According to r2SCAN, ordered AlP$_{0.2}$As$_{0.8}$ in R3m has a formation energy per atom of -0.65 eV/atom.
At the AM05 level, Ni7Au in Fm-3m (remark: doubtful: it includes the strain energy of another functional's geometry) shows a formation energy per atom of 0.08 eV/atom.
According to PBEsol, Co2Ni in P-3m1 has a formation energy per atom of 0.00 eV/atom.
At the PBEsol level, Ga$_{2}$ScAlO$_{6}$ in P4/mmm shows a formation energy per atom of -1.57 eV/atom.
According to PBEsol, MnFe$_{6}$Pt in P4/mmm (remark: doubtful) has a formation energy per atom of 0.00 eV/atom.
According to r2SCAN+rVV10, Ba$_{2}$HgSnH$_{8}$ in P4mm (remark: doubtful: it includes the strain energy of another functional's geometry) has a formation energy per atom of -0.14 eV/atom.
According to r2SCAN, TiNbO$_{4}$ in Pmn2$_{1}$ has a formation energy per atom of -3.04 eV/atom.
According to vdW-DF-C09, Tl₂InScF₆ in Fm3̄m (remark: doubtful: it includes the strain energy of another functional's geometry) has a formation energy per atom of -2.84 eV/atom.
According to r2SCAN, AgCdC$_{12}$ in P6/mmm (remark: doubtful: it includes the strain energy of another functional's geometry) has a formation energy per atom of 0.13 eV/atom.
According to PBEsol, BaTaTe$_{3}$ in P6$_{3}$/mmc has a formation energy per atom of -0.82 eV/atom.
According to MACE-MPA-0 (machine-learned potential), HfV3Se8 in P1 has a formation energy per atom of -0.64 eV/atom.
According to PBEsol, Nb$_{4}$Zn$_{3}$Al$_{6}$Si$_{3}$ in Pmm2 has a formation energy per atom of -0.37 eV/atom.
According to PBE+D3(BJ), SnPtS$_{4}$ in C2/m has a formation energy per atom of -0.50 eV/atom.
According to PBE, SrLaScO$_{4}$ in I4mm has a formation energy per atom of -3.38 eV/atom.
According to PBEsol, ZrN in P-6m2 has a formation energy per atom of -1.57 eV/atom. Experiment gives ZrN (Fm-3m) a formation enthalpy of -365.3 kJ/mol (298.15 K).
At the TPSS level, Pt$_{3}$Ni$_{3}$GeSi$_{2}$ in P$\bar{6}$ (remark: doubtful: it includes the strain energy of another functional's geometry) shows a formation energy per atom of -0.57 eV/atom.
At the PET-OMat-S (machine-learned potential) level, Fe$_{2}$RuPd in Pmmm shows a formation energy per atom of 0.11 eV/atom.
According to PET-OMAD-S (machine-learned potential), MoSTe in Pm (remark: doubtful: it includes the strain energy of another functional's geometry) has a formation energy per atom of -0.57 eV/atom.
According to PBE, Er$_{2}$Fe$_{17}$C$_{2}$ in C2/m has a formation energy per atom of -0.07 eV/atom.
At the MACE-MPA-0 (machine-learned potential) level, Ga$_{3}$NPAs in Cm shows a formation energy per atom of -0.22 eV/atom.
According to r2SCAN, Hf$_{2}$VCN$_{2}$ in P$\bar{3}$m1 (remark: doubtful) has a formation energy per atom of -1.43 eV/atom.
At the PBEsol level, NdMn2Si2 in I4/mmm shows a formation energy per atom of -0.57 eV/atom.
According to PBEsol, ordered Mg$_{0.5}$Zn$_{0.5}$ZrO$_{3}$ in R3 has a formation energy per atom of -2.93 eV/atom.
According to PBE, Au$_{5}$Ag$_{2}$ in R$\bar{3}$m has a formation energy per atom of -0.03 eV/atom.